{"compound": "MgIn2SnO6", "space_group": "R3, rhombohedral", "method": "r2SCAN", "Voigt–Reuss–Hill shear modulus [GPa]": 77.19, "Young's modulus (Voigt–Reuss–Hill average) [GPa]": 200.2, "stiffness matrix element C11 [GPa]": 297.1, "stiffness matrix element C12 [GPa]": 138.1, "stiffness matrix element C13 [GPa]": 98.80, "stiffness matrix element C33 [GPa]": 231.7}
{"compound": "ordered Cd0.4Hg0.4Zn0.2Te", "space_group": "I-4m2, tetragonal", "method": "PBEsol", "Voigt–Reuss–Hill shear modulus [GPa]": 15.39, "Young's modulus (Voigt–Reuss–Hill average) [GPa]": 41.27, "stiffness matrix element C11 [GPa]": 67.39, "stiffness matrix element C12 [GPa]": 24.70, "stiffness matrix element C13 [GPa]": 36.97, "stiffness matrix element C33 [GPa]": 55.73}
{"compound": "BaMgY2O5", "space_group": "Immm, orthorhombic", "method": "SevenNet-0 (machine-learned potential)", "Voigt–Reuss–Hill shear modulus [GPa]": 68.25, "Young's modulus (Voigt–Reuss–Hill average) [GPa]": 172.9, "Poisson's ratio (Voigt–Reuss–Hill average)": 0.266, "polycrystalline P-wave velocity [km s⁻¹]": 6.276, "transverse sound velocity v_t of the polycrystalline aggregate [km s⁻¹]": 3.542, "Debye temperature from elastic constants [K]": 484.1}
{"compound": "Ba3Ag5", "space_group": "Cmcm, orthorhombic", "method": "MACE-MPA-0 (machine-learned potential)", "Voigt–Reuss–Hill shear modulus [GPa]": 12.55, "Young's modulus (Voigt–Reuss–Hill average) [GPa]": 31.46, "Poisson's ratio (Voigt–Reuss–Hill average)": 0.253, "polycrystalline P-wave velocity [km s⁻¹]": 2.508, "transverse sound velocity v_t of the polycrystalline aggregate [km s⁻¹]": 1.442, "Debye temperature from elastic constants [K]": 149.1}
{"compound": "MgCdZnSeS2", "space_group": "C2", "method": "PET-OMat-S (machine-learned potential)", "Voigt–Reuss–Hill shear modulus [GPa]": 21.23, "Young's modulus (Voigt–Reuss–Hill average) [GPa]": 56.37, "highest phonon frequency at q = 0 for the cell used in the calculation [cm^-1]": 342.6, "enthalpy of mixing ΔH_mix from the Imm2 end members MgCdZnS3 and MgCdZnSe3 [meV atom⁻¹]": 1.206, "Poisson's ratio (Voigt–Reuss–Hill average)": 0.327, "polycrystalline P-wave velocity [km s⁻¹]": 4.579}
{"compound": "PdCuAsO", "space_group": "P4/nmm, tetragonal", "method": "MACE-MPA-0 (machine-learned potential)", "Voigt–Reuss–Hill shear modulus [GPa]": 14.03, "Young's modulus (Voigt–Reuss–Hill average) [GPa]": 38.69, "stiffness matrix element C11 [GPa]": 113.4, "stiffness matrix element C12 [GPa]": 79.83, "stiffness matrix element C13 [GPa]": 33.47, "stiffness matrix element C33 [GPa]": 45.90}
{"compound": "Zr4AuAg", "space_group": "P4/mmm, tetragonal", "method": "PET-OMAD-S (machine-learned potential)", "Voigt–Reuss–Hill shear modulus [GPa]": 28.23, "Young's modulus (Voigt–Reuss–Hill average) [GPa]": 77.93, "stiffness matrix element C11 [GPa]": 143.6, "stiffness matrix element C12 [GPa]": 71.81, "stiffness matrix element C13 [GPa]": 107.8, "stiffness matrix element C33 [GPa]": 121.9}
{"compound": "Co2NiAg", "space_group": "I4/mmm, tetragonal", "method": "PET-OMat-S (machine-learned potential)", "Voigt–Reuss–Hill shear modulus [GPa]": 51.18, "Young's modulus (Voigt–Reuss–Hill average) [GPa]": 138.7, "stiffness matrix element C11 [GPa]": 195.9, "stiffness matrix element C12 [GPa]": 164.7, "stiffness matrix element C13 [GPa]": 127.0, "stiffness matrix element C33 [GPa]": 209.6}
{"compound": "MoAl3Cu2", "space_group": "Imm2, orthorhombic", "method": "PET-OMat-S (machine-learned potential)", "Voigt–Reuss–Hill shear modulus [GPa]": 55.56, "Young's modulus (Voigt–Reuss–Hill average) [GPa]": 146.1, "highest phonon frequency at q = 0 for the cell used in the calculation [cm^-1]": 363.2, "Poisson's ratio (Voigt–Reuss–Hill average)": 0.315, "polycrystalline P-wave velocity [km s⁻¹]": 5.877, "transverse sound velocity v_t of the polycrystalline aggregate [km s⁻¹]": 3.054}
{"compound": "ordered CaLi4As1.5P0.5", "space_group": "Pm, monoclinic", "method": "PET-OMat-S (machine-learned potential)", "Voigt–Reuss–Hill shear modulus [GPa]": 34.63, "Young's modulus (Voigt–Reuss–Hill average) [GPa]": 80.72, "highest phonon frequency at q = 0 for the cell used in the calculation [cm^-1]": 470.6, "enthalpy of mixing ΔH_mix from the R-3m end members CaLi4P2 and CaLi4As2 [meV atom⁻¹]": 1.980, "Poisson's ratio (Voigt–Reuss–Hill average)": 0.166, "polycrystalline P-wave velocity [km s⁻¹]": 5.742}
{"compound": "YLuF6", "space_group": "Fm-3m", "method": "PBEsol", "Voigt–Reuss–Hill shear modulus [GPa]": 32.11, "Young's modulus (Voigt–Reuss–Hill average) [GPa]": 85.10, "highest phonon frequency at q = 0 for the cell used in the calculation [cm^-1]": 599.4, "enthalpy of mixing ΔH_mix from the Pm-3m end members LuF3 and YF3 [meV atom⁻¹]": -0.401, "Poisson's ratio (Voigt–Reuss–Hill average)": 0.325}
{"compound": "Zn6TeSe5", "space_group": "C2, monoclinic", "method": "Stillinger-Weber (force field)", "Voigt–Reuss–Hill shear modulus [GPa]": 25.30, "Young's modulus (Voigt–Reuss–Hill average) [GPa]": 69.39, "highest phonon frequency at q = 0 for the cell used in the calculation [cm^-1]": 292.8, "enthalpy of mixing ΔH_mix from the P6422 end members ZnTe and ZnSe [meV atom⁻¹]": 13.65, "Poisson's ratio (Voigt–Reuss–Hill average)": 0.371, "polycrystalline P-wave velocity [km s⁻¹]": 4.711}